## diamond (Fd-3m) with Tl_C defects at a concentration of 2.8×10²¹ cm⁻³ (site fraction 1.56%), periodic array of neutral dopants, at the undoped r2SCAN lattice, no spin-orbit coupling
TASK on r2SCAN geometries results
remark: not checked against measurements; the valence band edge is ill-defined
calculated Tl p in-gap level position (majority spin, mean) relative to the valence band maximum: 0.35 eV
calculated bottom of the majority-spin thallium p level in the gap above the valence band edge: 0.04 eV
calculated top of the majority-spin Tl p level in the gap above the valence band edge: 0.80 eV
filling fraction of the majority-spin Tl p impurity level within the gap: 100 %
majority-spin Tl p gap-level weight on Tl: 27 %